First-principles data

## alpha-gallium nitride, fluorine–magnesium defect pair (F_N–Mg_Ga), charge 0, spin 1/2, about C1 symmetry, nucleus: Ga with 4 N at 1.94 to 1.95 Å, 3.14 Å from the atom with the most spin
DD-PBE0 on HSE06 geometries results
remark: this charge is never the stable one; the isotropic part lacks core polarization
isotropic ⁶⁹Ga hyperfine coupling a: 74.9 MHz
axial ⁶⁹Ga hyperfine coupling b (A∥ = a + 2b): 3.36 MHz

## beta-gallium oxide, molybdenum-for-gallium substitution (Mo_Ga), charge +1, spin 1, on the Ga site with 6 O at a mean 2.00 Å, about C1 symmetry, nucleus: Ga with 4 O at 1.82 to 1.87 Å, 3.4 Å from the atom with the most spin
r2SCAN on HSE06 geometries results
remark: the isotropic part lacks core polarization; in a test radical the isotropic part was over 25% off the all-electron value
isotropic ⁶⁹Ga hyperfine coupling a: 33.7 MHz
axial ⁶⁹Ga hyperfine coupling b (A∥ = a + 2b): 1.68 MHz

## InGaZnO4 [P2/m], N on O's site next to N on O's site, Ga and Zn ordered in rows, charge -1, spin 1/2, on the O site with 2 Ga and 2 Zn at a mean 2.03 Å and the O site with 2 Ga and 2 Zn at a mean 2.03 Å, about C1 symmetry, nucleus: Ga with 2 N at 1.87 to 1.94 Å and 2 O at 1.90 to 1.98 Å, 1.94 Å from the atom with the most spin
DD-PBE0 on HSE06 geometries results
remark: the isotropic part lacks core polarization
isotropic ⁶⁹Ga hyperfine coupling a: -97.2 MHz
axial ⁶⁹Ga hyperfine coupling b (A∥ = a + 2b): -1.64 MHz

## zinc-blende gallium phosphide, oxygen–vacancy defect pair (O_P–Vac_Ga), charge -1, spin 1/2, about C1 symmetry, nucleus: Ga with 4 P at 2.36 to 2.41 Å, 5.58 Å from the atom with the most spin
HSE06 results
remark: the isotropic part lacks core polarization
isotropic ⁶⁹Ga hyperfine coupling a: 41.9 MHz
axial ⁶⁹Ga hyperfine coupling b (A∥ = a + 2b): 9.19 MHz

## zinc-blende gallium arsenide, gallium–nitrogen defect pair (Ga_As–N_As), charge -1, spin 1/2, about C1 symmetry, nucleus: Ga with 3 As at 2.44 to 2.48 Å and 1 Ga at 2.50 Å, 2.5 Å from the atom with the most spin
DD-PBE0 on HSE06 geometries results
remark: the isotropic part lacks core polarization
isotropic ⁶⁹Ga hyperfine coupling a: 410 MHz
axial ⁶⁹Ga hyperfine coupling b (A∥ = a + 2b): 50.0 MHz